Computed values

compound & system & functional & remark & enthalpy change from the free reactants at 298 K [kJ/mol] \\
\hline
reactant complex of the gas-phase oxygen transfer RhCl(PF3) + N2O → RhOCl(PF3) + N2 & triplet state & PBE0-D3(BJ)//ωB97X-D3(BJ) & not checked against measurements & -24.4 \\
the reactant complex of the gas-phase abstraction RuOF4 + SiCl3 → RuOF3 + SiCl3F & doublet & PBE0-D3(BJ)//ωB97X-D3(BJ) & not checked against measurements & -13.0 \\